Simulation summary

Q: What does ωB97M-V/SMD//B3LYP-D4 give for the aqueous cleavage of the Si-O bond of Si(OH)2F-OSiH3 (a cluster model of SiO2) by water (helped by NH4⁺) (3 further explicit waters, etchant at 1 mol/L, associative path) (remark: this method missed its lab check)?
A: The free energy of activation ΔG_act (25 °C, max. rise from reactants or any prior minimum) is 57.6 kJ mol⁻¹, the log10 of the reaction rate per bond in 1/s from the Eyring equation at 25 °C with 1 M etchant is 2.7 and the log_10 of the per-bond second-order Eyring rate constant (M⁻¹ s⁻¹) at 25 °C in the dilute limit is 2.7.